r²SCAN+rVV10 gives BaHgI4 in I41/amd a field gradient Vzz (Hg) of -9.27 ×10²¹ V/m² and a field gradient's asymmetry (Hg) of 0.00.
r2SCAN meta-GGA gives monoclinic CaPt₂Ge₂ in C2/m, no. 12 a field gradient Vzz (Pt) of 14.0 ×10²¹ V/m² and a field gradient's asymmetry (Pt) of 0.21.
r2SCAN meta-GGA gives orthorhombic Sr₅Ga₂N₄ in Cmce, no. 64 a field gradient Vzz (Ga) of 13.7 ×10²¹ V/m², a field gradient's asymmetry (Ga) of 0.54, a quadrupole coupling size (Ga) of 56.6 MHz and a highest NQR line (Ga) of 29.6 MHz.
r2SCAN meta-GGA predicts that Y3Ir2Au in P4/mmm has a field gradient Vzz (Au) of 3.44 ×10²¹ V/m², a field gradient's asymmetry (Au) of 0.00, a quadrupole coupling size (Au) of 45.6 MHz and a highest NQR line (Au) of 22.8 MHz.